Computed values

Q: What does G0W0 from r2SCAN give for A15 Nb<sub>3</sub>Al?
A: The hot-electron lifetime at 2 eV (G0W0) is 6.1 fs, the hot-electron inelastic mean free path at 2 eV calculated with G0W0 is 3.7 nm, the hot-electron inelastic mean free path at 5 eV calculated with G0W0 is 0.5 nm, the G0W0 hole lifetime at 2 eV is 3.8 fs and the hot-hole inelastic mean free path λ<sub>h</sub> at 2 eV from one-shot GW is 0.9 nm.

Task: estimate the G0W0 from r2SCAN result for LiMg<sub>3</sub>Ga<sub>3</sub> (space group C2/m) (start: r²SCAN).
Answer: hot-electron lifetime at 2 eV (G0W0) 8.6 fs, hot-electron inelastic mean free path at 2 eV calculated with G0W0 7.2 nm, G0W0 hole lifetime at 2 eV 6.7 fs, hot-hole inelastic mean free path λ<sub>h</sub> at 2 eV from one-shot GW 4.5 nm and hot-electron inelastic mean free path at 5 eV calculated with G0W0 1.8 nm

Task: estimate the G0W0 from r2SCAN result for hexagonal Co2Ge (space group P63/mmc).
Answer: hot-electron lifetime at 2 eV (G0W0) 3.6 fs, hot-electron inelastic mean free path at 2 eV calculated with G0W0 1.8 nm, hot-electron inelastic mean free path at 5 eV calculated with G0W0 1.1 nm, G0W0 hole lifetime at 2 eV 2.0 fs and hot-hole inelastic mean free path λ<sub>h</sub> at 2 eV from one-shot GW 0.2 nm

Q: What does G0W0 from r2SCAN give for Au<sub>2</sub>InGa<sub>2</sub> (space group P6<sub>3</sub>/mmc)?
A: The hot-electron lifetime at 2 eV (G0W0) is 13.8 fs, the hot-electron inelastic mean free path at 2 eV calculated with G0W0 is 14.2 nm, the hot-electron inelastic mean free path at 5 eV calculated with G0W0 is 2.8 nm, the G0W0 hole lifetime at 2 eV is 8.3 fs and the hot-hole inelastic mean free path λ<sub>h</sub> at 2 eV from one-shot GW is 7.9 nm.

Task: estimate the G0W0 from r2SCAN result for Ag<sub>3</sub>In<sub>2</sub> (space group P-3m1).
Answer: hot-electron lifetime at 2 eV (G0W0) 13.7 fs, hot-electron inelastic mean free path at 2 eV calculated with G0W0 14.7 nm, hot-electron inelastic mean free path at 5 eV calculated with G0W0 4.0 nm, G0W0 hole lifetime at 2 eV 13.8 fs and hot-hole inelastic mean free path λ<sub>h</sub> at 2 eV from one-shot GW 14.0 nm

Q: What does G0W0 from r2SCAN give for Y<sub>4</sub>Ir<sub>7</sub>Si<sub>6</sub> (space group Im-3m) (start: r²SCAN)?
A: The hot-electron lifetime at 2 eV (G0W0) is 11.2 fs, the hot-electron inelastic mean free path at 2 eV calculated with G0W0 is 2.4 nm, the G0W0 hole lifetime at 2 eV is 6.9 fs, the hot-hole inelastic mean free path λ<sub>h</sub> at 2 eV from one-shot GW is 1.4 nm and the hot-electron inelastic mean free path at 5 eV calculated with G0W0 is 1.1 nm.

Task: estimate the G0W0 from r2SCAN result for RuPt<sub>8</sub> (space group I4/mmm).
Answer: hot-electron lifetime at 2 eV (G0W0) 4.6 fs, hot-electron inelastic mean free path at 2 eV calculated with G0W0 5.7 nm, hot-electron inelastic mean free path at 5 eV calculated with G0W0 2.6 nm, G0W0 hole lifetime at 2 eV 3.2 fs and hot-hole inelastic mean free path λ<sub>h</sub> at 2 eV from one-shot GW 1.4 nm

Task: estimate the G0W0 from r2SCAN result for Rh3Pb2S2 (space group R-3m).
Answer: hot-electron lifetime at 2 eV (G0W0) 5.8 fs, hot-electron inelastic mean free path at 2 eV calculated with G0W0 3.0 nm, hot-electron inelastic mean free path at 5 eV calculated with G0W0 1.4 nm, G0W0 hole lifetime at 2 eV 4.0 fs and hot-hole inelastic mean free path λ<sub>h</sub> at 2 eV from one-shot GW 0.78 nm

Q: What does G0W0 from r2SCAN give for LuCu<sub>4</sub>Al<sub>8</sub> (space group I4/mmm)?
A: The hot-electron lifetime at 2 eV (G0W0) is 10.8 fs, the hot-electron inelastic mean free path at 2 eV calculated with G0W0 is 8.0 nm, the hot-electron inelastic mean free path at 5 eV calculated with G0W0 is 1.4 nm, the G0W0 hole lifetime at 2 eV is 15.9 fs and the hot-hole inelastic mean free path λ<sub>h</sub> at 2 eV from one-shot GW is 8.9 nm.

Task: estimate the G0W0 from r2SCAN result for MgNi<sub>4</sub>Al<sub>8</sub> (space group I4/mmm).
Answer: hot-electron lifetime at 2 eV (G0W0) 13.4 fs, hot-electron inelastic mean free path at 2 eV calculated with G0W0 7.9 nm, hot-electron inelastic mean free path at 5 eV calculated with G0W0 2.2 nm, G0W0 hole lifetime at 2 eV 7.8 fs and hot-hole inelastic mean free path λ<sub>h</sub> at 2 eV from one-shot GW 1.4 nm

Q: What does G0W0 from r2SCAN give for Y<sub>4</sub>GaN<sub>3</sub> (space group P6<sub>3</sub>/mmc)?
A: The hot-electron lifetime at 2 eV (G0W0) is 5.6 fs, the hot-electron inelastic mean free path at 2 eV calculated with G0W0 is 2.6 nm and the hot-electron inelastic mean free path at 5 eV calculated with G0W0 is 0.8 nm.

Task: estimate the G0W0 from r2SCAN result for NiRhSn<sub>4</sub> (space group I422).
Answer: hot-electron lifetime at 2 eV (G0W0) 10.1 fs, hot-electron inelastic mean free path at 2 eV calculated with G0W0 8.7 nm, hot-electron inelastic mean free path at 5 eV calculated with G0W0 2.2 nm, G0W0 hole lifetime at 2 eV 6.6 fs and hot-hole inelastic mean free path λ<sub>h</sub> at 2 eV from one-shot GW 1.1 nm

Q: What does G0W0 from r2SCAN give for AgZn3 (space group P-6m2)?
A: The hot-electron lifetime at 2 eV (G0W0) is 24.4 fs, the hot-electron inelastic mean free path at 2 eV calculated with G0W0 is 30.5 nm, the hot-electron inelastic mean free path at 5 eV calculated with G0W0 is 6.0 nm, the G0W0 hole lifetime at 2 eV is 13.8 fs and the hot-hole inelastic mean free path λ<sub>h</sub> at 2 eV from one-shot GW is 17.1 nm.

Q: What does G0W0 from r2SCAN give for B2 YAu (space group Pm-3m)?
A: The hot-electron lifetime at 2 eV (G0W0) is 3.89 fs, the hot-electron inelastic mean free path at 2 eV calculated with G0W0 is 1.9 nm, the hot-electron inelastic mean free path at 5 eV calculated with G0W0 is 0.5 nm, the G0W0 hole lifetime at 2 eV is 2.7 fs and the hot-hole inelastic mean free path λ<sub>h</sub> at 2 eV from one-shot GW is 2.2 nm.

Q: What does G0W0 from r2SCAN give for kotulskite (PdTe) (space group P6<sub>3</sub>/mmc)?
A: The hot-electron lifetime at 2 eV (G0W0) is 3.2 fs, the hot-electron inelastic mean free path at 2 eV calculated with G0W0 is 1.5 nm, the hot-electron inelastic mean free path at 5 eV calculated with G0W0 is 2.3 nm, the G0W0 hole lifetime at 2 eV is 6.7 fs and the hot-hole inelastic mean free path λ<sub>h</sub> at 2 eV from one-shot GW is 2.5 nm.

Task: estimate the G0W0 from r2SCAN result for Ti<sub>4</sub>C<sub>3</sub>Bi (space group R-3m).
Answer: hot-electron lifetime at 2 eV (G0W0) 5.0 fs, hot-electron inelastic mean free path at 2 eV calculated with G0W0 1.0 nm, hot-electron inelastic mean free path at 5 eV calculated with G0W0 0.4 nm, G0W0 hole lifetime at 2 eV 15.1 fs and hot-hole inelastic mean free path λ<sub>h</sub> at 2 eV from one-shot GW 5.6 nm